transition-state theory on HSE06-D3(BJ)//r2SCAN+rVV10 with a ωB97M-V cluster correction run on (0001) face of alpha-quartz SiO2 bearing 9.7 geminal silanols per square nanometer, etch step (*O)2SiF2 + CF4(g) → (*O)SiF3 + *OCF3 (CF4 breaking the Si-O back bond), 1.44 nm² cell (remark: r2SCAN+rVV10 missed its lab check on barriers; a lower path may exist) finished: log10 of the elementary-step rate per free surface site in s⁻¹ from the gas at p = 1 Torr and T = 25 °C = -74.7, log10 of the elementary-step rate per free surface site in s⁻¹ from the gas at p = 1 Torr and T = 250 °C = -42.2, log10 of the elementary-step rate per free surface site in s⁻¹ from the gas at p = 1 Torr and T = 600 °C = -24.8, log10 of the rate constant in s⁻¹ for passage from the adsorbed state through the TS at 25 °C = -66.4
transition-state theory on HSE06-D3(BJ)//r2SCAN+rVV10 run on Cl/Si(111), reaction P(SiH3)3(g) + Cl* → P(SiH3)2* + SiH3Cl(g) (exchange with a surface group; the two bonds swap partners) at a surface Si atom, 1.15 nm² cell (remark: not checked against measurements) finished: common logarithm of the reaction rate in s⁻¹ per open site under 1 Torr of reactant gas at 400 °C = -21.1, common logarithm of the reaction rate in s⁻¹ per open site under 1 Torr of reactant gas at 600 °C = -16.7, common logarithm of the reaction rate in s⁻¹ per open site under 1 Torr of reactant gas at 800 °C = -13.9, common logarithm of the reaction rate in s⁻¹ per open site under 1 Torr of reactant gas at 1000 °C = -12.0, lg(k/s⁻¹) for passage over the barrier from the adsorbed state at 400 °C = -13.3, lg(k/s⁻¹) for passage over the barrier from the adsorbed state at 600 °C = -8.4